First-principles data

Task: estimate the DFT (r2SCAN) result for tungsten in place of an niobium atom in amorphous NbN (avg. over sites) (remark: not checked against measurements; a learned potential made the glass; sites were chosen for an easy hop of the host's atom).
Answer: binding energy with an adjacent niobium vacancy, positive when binding is favorable -0.08 eV

Q: What does PBEsol on r²SCAN geometries give for Ti on Nb's site in amorphous NbN (mean over sites) (remark: not checked against measurements; a learned potential made the glass; sites were chosen for an easy hop of the host's atom)?
A: The binding energy with an adjacent niobium vacancy, positive when binding is favorable is -0.06 eV, the barrier to jump into a neighbouring Nb vacancy is 1.11 eV and the vacancy-hop activation energy relative to Nb self-diffusion (migration barrier difference minus binding energy) is -0.37 eV.